With HSE06, we obtain for an Al-for-Hg substitution in Cd2HgS2Se (space group No. 36) (substituted fraction x = 1/6) (remark: doubtful: it includes the strain energy of another functional's geometry) an energy of substitution of -0.89 eV.

Calculations on a C-for-B substitution in B3CsH3 (space group No. 225) (substituted fraction x = 1/24) with TM (remark: doubtful: it includes the strain energy of another functional's geometry) yield an energy of substitution of 2.52 eV.

With r²SCAN, we obtain for a Sb-for-P substitution (3-fold site) in BaP3 (space group No. 12) (substituted fraction x = 1/24) an energy of substitution of 0.73 eV.

Calculations on a F-for-O substitution (6-fold site) in antiferrodistortive O3SrTi (substituted fraction x = 1/24) with HSE06 yield an energy of substitution of -0.25 eV.

Calculations on an As-for-S substitution (site 2 of 8) in S8SnTi2Zr (space group No. 156) (substituted fraction x = 1/24) with r2SCAN+rVV10 yield an energy of substitution of 3.04 eV.

Calculations on a S-for-As substitution (site 4 of 7) in ordered InP0.125As0.875 (space group No. 8) (substituted fraction x = 1/21) with N12 (remark: doubtful: it includes the strain energy of another functional's geometry) yield an energy of substitution of -0.08 eV.

Calculations on Eu substituting for Sr in SrCaAu2Sn2 (space group P-3m1) (1 in 6) with MACE-MPA-0 (machine-learned potential) yield an energy of substitution of 0.00 eV.

With HSE06, we obtain for V substituting for Cu in L12 AuCu3 (space group Pm-3m) (1 in 24) (remark: doubtful: it includes the strain energy of another functional's geometry) an energy of substitution of 0.21 eV.